First-principles data

At the LDA level, CuGa$_2$PS$_2$ in I$\bar{4}$m2, #119 shows a hole effective mass (harmonic mean over directions) of 0.235 m₀, a Hill shear modulus of 44.39 GPa, a Young's modulus (Voigt–Reuss–Hill average) of 114.8 GPa, a C11 of 164.6 GPa and a C12 of 40.64 GPa.
According to GGA-PBEsol, Al7PAs6 in R3m has a hole effective mass (harmonic mean over directions) of 0.259 m₀.